Computed values

We ran MACE-MPA-0 (machine-learned potential) on BaAgZn₂ intermetallic (R3̄m, No. 166) and found that its wavenumber of the lowest-lying optical phonon at the Brillouin zone centre (negative if imaginary) is 33.82 cm^-1.
When CoCuSn₄ intermetallic (R3̄m, No. 166) is calculated with SevenNet-l3i5 (machine-learned potential), the wavenumber of the lowest-lying optical phonon at the Brillouin zone centre (negative if imaginary) is 49.61 cm^-1.